{"compound": "niobium(IV) sulfide", "space_group": "Cmcm, no. 63", "method": "r2SCAN+rVV10", "elastic constant C11 [GPa]": 196, "elastic constant C12 [GPa]": 63.0, "elastic constant C13 [GPa]": 8.6, "elastic constant C22 [GPa]": 191, "elastic constant C23 [GPa]": 9.3, "elastic constant C33 [GPa]": 45.1}
{"compound": "Cu6SnWS8", "space_group": "P-4m2, no. 115", "method": "r2SCAN", "onset of interband transitions [eV]": 0.63, "solar absorptance at zero transmittance [%]": 61, "luminous transmittance of a 10 nm thick film [%]": 40, "width of the hyperbolic frequency range [eV]": 0.00, "average interband dielectric loss factor ε″ over the 800–2500 nm band": 8.8}
{"compound": "Ta4Rh3", "space_group": "P6/mmm, no. 191", "method": "r2SCAN", "interband part of Im ε(ω) at a photon energy of 3 eV": 23, "interband part of Im ε(ω) at a photon energy of 5 eV": 11}
{"compound": "Ca2Ni6P5", "space_group": "I4/mmm, no. 139", "method": "r2SCAN", "CIELAB lightness L*": 71, "a* coordinate in CIELAB color space": -1, "CIELAB yellow-blue coordinate b*": 6, "CIELAB chroma": 6}
{"compound": "La2AgAu3Zn4", "space_group": "P-4m2, no. 115", "method": "r2SCAN", "closest Au–Zn contact distance [Å]": 2.57, "closest Ag–Zn contact distance [Å]": 2.61, "closest La–Au contact distance [Å]": 3.29}
{"compound": "YScMn2Ge2C", "space_group": "Cm, no. 8", "method": "r2SCAN", "Y-4d N(E_F) per eV per Y atom": 0.36, "Sc-3d N(E_F) per eV per Sc atom": 0.46, "Mn-3d N(E_F) per eV per Mn atom": 0.64, "Ge-4s N(E_F) per eV per Ge atom": 0.018, "Ge-4p N(E_F) per eV per Ge atom": 0.22, "C-2p N(E_F) per eV per C atom": 0.074}
{"compound": "Ni3VTe4", "space_group": "P-43m, no. 215", "method": "r2SCAN + SOC", "spin magnetization μ₀M [T]": 0.15}
{"compound": "Rb(UO2)2(C2O4)2(OH)·2H2O", "space_group": "P2_1/m, no. 11", "method": "r2SCAN+U shifted to the HSE06 gap", "photon energy at which the direct absorption coefficient reaches 1 μm⁻¹ [eV]": 4.44, "theoretical absorption onset relative to the band gap [eV]": 0.01, "photon energy at which the direct absorption coefficient reaches 10 μm⁻¹ [eV]": 4.63, "589 nm absorption coefficient due to k-conserving transitions [per μm]": 0.00, "ideal solar conversion efficiency of a 0.5 micron thick PV cell without phonon-assisted absorption [%]": 0.0}